DFT results

When an O atom (of a hydroxyl; neighbours Ga at 1.85 Å (which has 4 O), In at 2.21 Å (5 O); H at 0.967 Å; 0.97 Å from the defect) at interstitial H (charge +1; as a hydroxyl; nearest metals Ga at 2.5 Å, In at 2.7 Å, Zn at 3.0 Å, In at 3.2 Å and Ga at 3.6 Å) in a-InGaZnO4 cooled at a rate of 270 × 10¹² K/s (1 eV broadening, energy scale calibrated to ZnO's measured peak) is calculated with r2SCAN with half a core hole (remark: such values missed their lab check; a learned potential made the glass), the rising-edge energy at 0.25 Mb in the O K-edge absorption spectrum is 533.99 eV, the O K-edge XAS intensity-weighted average energy (IWAE, 528–548 eV) is 540.12 eV, the energy position of peak 1 of 3 in the O K-edge X-ray absorption near-edge structure is 536.6 eV, the energy position of oxygen K-edge XANES peak 2 of 3 is 538.3 eV and the energy of the 3rd of 3 peaks in the O K-edge XAS spectrum is 540.2 eV.
We ran HSE06 + Boltzmann transport with a constant mean free path on Ti2SnC MAX phase (P63/mmc) (r2SCAN structure) (remark: the same calculation in r2SCAN missed its lab check; so anisotropic that a polycrystal's value can lie far from the mean) and found that its ordinary Hall effect (OHE) coefficient in a weak a-axis magnetic field at 295 K (negative for electrons) is -1.61 ×10⁻¹⁰ m³/C, its normal Hall coefficient at 295 K in a weak magnetic field parallel to c (negative for n-type conduction) is -1.08 ×10⁻¹⁰ m³/C and its orientationally averaged weak-field ordinary Hall coefficient at 295 K is -1.43 ×10⁻¹⁰ m³/C.
We ran ωB97M-V//ωB97X-D3(BJ) on the vapor-phase conversion of RhCl(CO)2 and Zn(C2H5)2 into Rh(C2H5)(CO)2 and Zn(C2H5)Cl by exchange of ligands (remark: not checked against measurements) and found that its enthalpy change from reactants to products at 298 K is -90.3 kJ mol⁻¹, its ΔG of reaction at 100 °C and 1 bar is -82.8 kJ mol⁻¹, its ΔG of reaction at 200 °C and 1 bar is -81.0 kJ mol⁻¹, its ΔG of reaction at 300 °C and 1 bar is -79.4 kJ mol⁻¹ and its ΔG of reaction at 400 °C and 1 bar is -77.8 kJ mol⁻¹.
We ran r2SCAN+rVV10 on single Hf atom on defective monolayer h-BN (free-standing, single B vacancy) (remark: not checked against measurements; leaving the opening costs more) and found that its trans-sheet penetration energy barrier measured from the as-landed position is 2.18 eV.
We ran PBEsol on tetragonal (P42/nmc) Hf0.5Zr0.5O2 with Y on 6.25% of the cation sites, Ce on 3.12% of the cation sites and compensating vacancies on 1.56% of the O sites (stress-free, one quasi-random Zr15Hf14Y2CeO63 cell) and found that its shortest pseudocubic lattice parameter is 5.088 angstrom, its bpc (apc ≤ bpc ≤ cpc) is 5.104 angstrom and its long-axis lattice parameter of the pseudocubic cell is 5.154 angstrom.
We ran r2SCAN+rVV10 on the 180° domain wall on (100) in polar orthorhombic (Pca21) ZrO2 (with the tetragonal pattern kept and the polar layers in register) (remark: not checked against measurements) and found that its EDW is 214.7 mJ/m², its barrier per unit wall area for the whole wall to advance one step, oxygen through the cation plane is 845.0 mJ/m², its polarization step across the DW, with oxygen crossing the cation plane is 132.8 μC cm⁻² and its expansion normal to the domain wall is 2 pm.
We ran transition-state theory on rev-vdW-DF2//r2SCAN+rVV10 on N,N-dimethylaniline adsorbed on clean Cu(111) surface (0.88 nm² cell, gas at 10 Pa) (remark: this method missed its lab check on desorption) and found that its log10 of the equilibrium fractional coverage by the intact molecule at 250 °C, ignoring reactions is -4.6.
We ran r2SCAN on an isolated [111] wire in vacuum, 0.44 nm in diameter, of rhodium aluminide (RhAl) (Pm-3m, no. 221) (6 atoms per repeat, as Al3Rh3) (remark: magnetic here, unlike the bulk, perhaps spuriously; its moments gain little, and may vanish with more k-points) and found that its N(EF) is 1.10 states/(eV atom).
We ran DD-PBE0 on HSE06 geometries on the H_i-Al_Si associate in beta-silicon nitride (P63/m, no. 176) (charge -1, spin 1/2, about Cs symmetry, nucleus: Si with 4 N at 1.73 to 1.74 Å, 2.74 Å from the atom with the most spin) (remark: this charge is never the stable one) and found that its site spin magnetisation (Voronoi-cell integration) is -0.001 electrons.
When a Mo_Al center in aluminum antimonide (AlSb) (with the pure elements as reservoirs) is calculated with r2SCAN+rVV10 with HSE06 band edges (remark: not checked against measurements), the energy of defect formation with the Fermi level at the gap centre is 3.25 eV and the thermodynamically stable charge state at EF = E_VBM + Eg/2 is 0.00 e.
We ran LAK on r2SCAN geometries on a Ga atom (bonded to 4 O and 1 H; to 5 O without the defect; 1.82 Å from the defect) at an O vacancy holding one H (charge +1; as H on metal; the missing O was bonded to 4 Ga; nearest metals Ga at 1.8 Å, Ga at 2.0 Å, Ga at 2.2 Å, Ga at 2.2 Å and Ga at 3.3 Å) in indium gallium oxide (amorphous, 1 In per 2 Ga) (remark: such values missed their lab check; a learned potential made the glass) and found that its quadrupole interaction constant C_Q of the ⁷¹Ga nucleus is -14.9 MHz.
When Mn interstitial migration in dititanium nitride (Ti2N) (P42/mnm, no. 136) is calculated with PBEsol on r2SCAN geometries (remark: not checked against measurements), the migration energy along [001] is 0.28 eV and the E_sol of Mn at the highest saddle point (μ_Mn = E_bulk) is 3.91 eV.
When a Zn atom (neighbours O at 1.83, 1.93 and 2.02 Å; nearest metal Zn at 2.65 Å; 6.43 Å from the defect) at an O vacancy holding one H (charge 0; as H on metal; the missing O was bonded to 1 In, 1 Ga and 2 Zn; nearest metals Zn at 1.9 Å, Ga at 2.0 Å, In at 2.1 Å, Zn at 2.3 Å and Zn at 3.4 Å) in amorphous In-Ga-Zn-O (In:Ga:Zn = 1:1:2) is calculated with r2SCAN (remark: a learned potential made the glass; it may ionize in a larger cell; this form is never the stable one in HSE06), the s-projected atomic spin population (PAW sphere) is 0.005 electrons, the on-site p spin magnetisation within the PAW radius is 0.007 electrons and the d component of the site-projected spin magnetisation (PAW sphere) is 0.010 electrons.
When the gas-phase reaction Nb(OMe)5 + H2O → Nb(OH)(OMe)4 + MeOH is calculated with ωB97M(2)//PBE0-D3(BJ) (remark: not checked against measurements; the saddle lies below the separated products; the reactants first form a complex; the barrier from the reactants' complex may be much higher), the ΔH^‡ at 298 K for one step, referenced to isolated reactants is -17.3 kJ mol⁻¹.
When a v_V (q = 0) center in divanadium nitride (V2N) (P-31m, no. 162) (removed V referred to the pure element) is calculated with RPBE on rescaled r2SCAN geometries (remark: not checked against measurements), the ΔEf is 2.48 eV.
When the gas-phase reaction TiCp(OMe)3 + NH3 → Ti(NH2)(OMe)3 + CpH is calculated with ωB97M(2)//PBE0-D3(BJ) (remark: not checked against measurements), the reaction enthalpy change, ΔH_rxn (298 K) is 76.2 kJ mol⁻¹.
We ran rev-vdW-DF2 on *CH2NH2 → *CH2 + *NH2 on the Al-terminated (110) facet of Al3Ta (remark: not checked against measurements) and found that its reaction energy for separately adsorbed reactants and products is -0.66 eV.
We ran r2SCAN+rVV10 on InCl3-adsorbed hydroxylated wurtzite ZnO(0001) slab with 5.6 bridging OH/nm² (coverage 0.92 per nm², intact) (remark: the slab has an unscreened polarization field; a bond of the surface opens) and found that its net atoms-in-molecules (Bader) charge on the adsorbate is -0.06 e and its shift in the local vacuum level above the surface upon adsorption is 2.76 eV.
When gaseous Cr(OH)2⁻ (sextet, anion of: dihydroxochromium) is calculated with ωB97X-D3(BJ), the Hirshfeld charge on Cr is 0.00 e, the sum of the O and H Hirshfeld charges in each hydroxo ligand is -0.50 e, the unpaired spin population on chromium from Hirshfeld analysis is 4.79 and the Hirshfeld spin density on each hydroxide ligand is 0.11.
When the gas-phase reaction CuCp(NCMe) → CuCp + MeCN (NCMe: acetonitrile) is calculated with CCSD(T)//PBE0-D3(BJ), the ΔH_diss(298 K) of the bond is 162.1 kJ mol⁻¹.
We ran ωB97M-V//ωB97X-D3(BJ) on the gas-phase bond fission of BFBr yielding BF + Br (remark: not checked against measurements) and found that its BDE at 0 K is 1.90 eV.
We ran TASK on interstitial H near the interface of monoclinic HfO2(001) on amorphous SiO2 (2.3 Å into the monoclinic HfO2 from interface 2, bonded to 1 O at charge +1, bonded to 2 Hf at charge -1) (remark: one site in one model; one charge is only metastable; its depth differs with its charge; the same calculation in HSE06 missed its lab check) and found that its +1/0 transition energy with respect to the valence-band top of monoclinic HfO2 is 6.02 eV.
When Lu5In3 (P63/mcm, no. 193) (r2SCAN structure) is calculated with r2SCAN + spin-orbit coupling (remark: a lower, magnetic state may exist), the areal ballistic conductance for transport normal to the (0001) plane is 0.299 ×10¹⁵ S/m², the areal ballistic conductance for transport normal to the (10-10) plane is 0.251 ×10¹⁵ S/m², the areal ballistic conductance for transport normal to the (11-20) plane is 0.262 ×10¹⁵ S/m² and the areal ballistic conductance for transport normal to the (10-11) plane is 0.295 ×10¹⁵ S/m².
When an extra Au atom in amorphous WN (relaxed from the largest voids, mean over sites) is calculated with r2SCAN (remark: not checked against measurements; a learned potential made the glass; the glass settled further at some sites), the incorporation energy with respect to bulk Au is 1.21 eV.
We ran rev-vdW-DF2 on Rh_2/Si(100)-p(2×2), clean, asymmetric dimers (lowest form found, including any reaction with the surface) (remark: the same calculation in r2SCAN+rVV10 missed its lab check; it reacts with the surface, and a lower structure may well be missing) and found that its formation energy per atom with respect to bulk metal is 0.35 eV and its Eb/n relative to isolated gas-phase atoms (positive = bound) is 5.76 eV.
When (cyclopentadienyl)tris(dimethylamido)hafnium adsorbed on a full inhibitor layer of 1,2,4-triazole (bound by triazole + OH* → C2H2N3* + H2O; 3.4 per nm²) on a-SiO2 (4.1 OH/nm²) (1.45 nm² cell) is calculated with HSE06-D3(BJ)//r2SCAN+rVV10 (remark: not checked against measurements; one patch of a glass that a learned potential made; the slab has a lower form), the adsorption energy for molecular (undissociated) adsorption, negative if favourable is -0.89 eV.
When gaseous IrCp (name: (cyclopentadienyl)iridium) is calculated with B2GP-PLYP-D3(BJ)//ωB97X-D3(BJ) (remark: the singlet is spin-contaminated, so the true gap is probably about twice this), the S–T gap E_singlet − E_triplet (without ZPVE) is 0.31 eV.
When substitutional Zn on Co sites at the Σ11 (113)[1-10] STGB in fluorite CoSi2 (1.07 solute atoms per nm²) is calculated with PBEsol (remark: not checked against measurements), the segregation energy relative to the equivalent site in bulk CoSi2 (negative if bound), most stable site is -0.37 eV.
We ran LAK + Boltzmann transport with a constant relaxation time on Pt2Al (Pmma) (r2SCAN structure, axes b < c < a) (remark: the same calculation in r2SCAN missed its lab check on Hall coefficients for a constant mean free path; the mean Hall coefficient's sign depends on the scattering that is assumed) and found that its ordinary Hall effect (OHE) coefficient in a weak a-axis magnetic field at 295 K (negative for electrons) is -15.3 ×10⁻¹⁰ m³/C, its ordinary Hall effect (OHE) coefficient in a weak b-axis magnetic field at 295 K (negative for electrons) is -15.8 ×10⁻¹⁰ m³/C, its normal Hall coefficient at 295 K in a weak magnetic field parallel to c (negative for n-type conduction) is 3.58 ×10⁻¹⁰ m³/C and its orientationally averaged weak-field ordinary Hall coefficient at 295 K is -9.20 ×10⁻¹⁰ m³/C.
We ran optB88-vdW//r2SCAN+rVV10 on bis(acetylacetonato)dicarbonylruthenium adsorbed on amorphous MoO3 slab with a surface OH density of 4.1 per nm², modeling the native oxide on molybdenum (1.46 nm² cell) (remark: not checked against measurements; one patch of a glass that a learned potential made) and found that its adsorption energy for molecular (undissociated) adsorption, negative if favourable is -1.36 eV.
When a surface Ti atom (bonded to 5 N, and to C of the adsorbate; level with the adsorbate-free surface's top heavy atom) beside intact adsorbed hexafluoroacetylacetone (enol) on clean TiN(100) slab (coverage 0.86 per nm²) is calculated with PBEsol ΔSCF on r2SCAN+rVV10 geometries (remark: its lab check passed, but had no case like this; its calibration, in a metal, may not carry over; at best metastable, as a reacted form is lower), the Ti 2p3/2 XPS peak position on a Fermi-referenced binding-energy scale calibrated with one measured line is 454.89 eV.
When the dissociation of adsorbed N(CH3)3 into adsorbed CH3N(CH2)CH3 and H on Ir(111) is calculated with harmonic transition-state theory on r2SCAN+rVV10//rev-vdW-DF2 (remark: the same calculation in rev-vdW-DF2 missed its lab check on barriers), the log10(kf/s⁻¹) at 200 °C is 6.3, the log10(kf/s⁻¹) at 300 °C is 7.4, the log10(kf/s⁻¹) at 400 °C is 8.3, the lg(k_rev/s⁻¹) at 300 °C, site-normalised, unit coverages is 3.4 and the log10 of the reactive sticking probability at 300 °C is 0.0.